DFT results

## m-HfO2, P_Hf, charge state -1, C1 symmetry
HSE06 at r²SCAN's lattice results
mean distance from P to 3 O neighbours (for the defect's P): 1.660 Å

## alpha-Al2O3, P_Al, charge state 0, C3 symmetry
r2SCAN meta-GGA results
mean distance from P to 3 O neighbours (for the defect's P, 80-site cell, one k-point): 1.734 Å
net spin moment: 0 μB

## alpha-quartz SiO2 (P3221), P on Si's site next to S on O's site, charge +1, C1 symmetry
r2SCAN meta-GGA results
mean distance from P to 3 O neighbours (for the defect's P): 1.540 Å
net spin moment: 0 μB